crystal  space group  case  theory  remark  result
Co2NiSi6  I4/mmm  -  r²SCAN  -  N(E) within ~0.2 eV of EF 0.228 states/eV per atom
MgO2Sn  P4mm, tetragonal  under an applied pressure of 3 GPa  PBE+D3(BJ)  -  a-axis lattice constant 3.835 Å; lattice parameter c 4.190 Å; density 4.716 g cm⁻³; average nearest-neighbor distance 2.045 Å
H12CuPbN2O6  P-1  -  SevenNet-0+D3(BJ) (machine-learned potential)  -  softest optical mode frequency at q = 0 (negative if unstable) 77.12 cm^-1
Ba2AuSbS4  Pmmm  at 1 GPa  PET-OMat-S (machine-learned potential)  doubtful: it relaxed to a cell whose proportions differ from the given one's by over 8%  V/N 28.9 Å3/atom